tungsten disulphide (WS2), S recoil, 2H stacking, 3 W nearest neighbours, 0 K, 150-atom cell with r2SCAN+rVV10 lattice parameters, initial velocity roughly 3° from [0001], at 47° to a bond, line of flight passing 0.2 Å from the S atom 3.1 Å ahead, individual trajectory for a 35.7 eV recoil by HSE06 on r2SCAN geometries (remark: not checked against measurements; may be off, as a trajectory didn't conserve energy well) → potential energy over the perfect crystal's (at the trajectory's highest frame) 29.85 eV
aluminum arsenide (AlAs) (space group F-43m, #216), Al recoil, primary knock-on atom with 4 bonds to As, given 11.9 eV of kinetic energy roughly 3° from [110], 38° from head-on with a bonded neighbor, aimed 0.2 Å wide of the Al atom 4.0 Å ahead, one 144-atom simulation at 0 K by r2SCAN molecular dynamics → potential energy over the perfect crystal's (at 407.79 fs) 8.00 eV, potential energy over the perfect crystal's (at 607.45 fs) 7.52 eV
Sb2Te3, recoiling Te atom, tetradymite structure, bonded to 3 Sb, 140-atom cell at 0 K, at r2SCAN+rVV10's lattice, kicked along [0.93 -1 0.07 0.06], 19° from pointing at a bonded neighbour, on a line that passes 1.0 Å from the Sb atom 2.8 Å ahead, one trajectory after a recoil of 18.8 eV by HSE06 on r2SCAN geometries (remark: not checked against measurements) → potential energy over the perfect crystal's (at the trajectory's highest frame) 10.59 eV
boron nitride (BN), N recoil, hexagonal BN structure, atom with 3 B neighbours, 192 atoms at 0 K, lattice from r2SCAN+rVV10, recoil direction [0 -1 1 0.32] (63° from a bond), passing 1.2 Å from the B atom 2.6 Å along the path, one run with a 24.8 eV recoil by r2SCAN (remark: not checked against measurements) → potential energy over the perfect crystal's (at the trajectory's highest frame) 20.18 eV